Calculated properties

| formula | case | theory | remark | result |
|---|---|---|---|---|
| amorphous InGaZnO₄ with an O vacancy, quenched at a rate of 270 K/ps | structure 1, 168 atoms per cell, EF = EC, μ = ½E(O₂) | hybrid DFT (HSE06) | a learned potential made the glass; not checked against measurements; the highest saddle's energy is only estimated; corrected for the glass's own relaxation | ΔEf(min) + ΔEm(long-range) for charge state +2 3.90 eV |
| the gas-phase dissociative ionization e⁻ + ZrCpBr2 → ZrBr2 + Cp⁺ + 2 e⁻ | - | ωB97M-V//ωB97X-D3(BJ) | not checked against measurements | thermodynamic threshold (T = 0 K) 13.13 eV |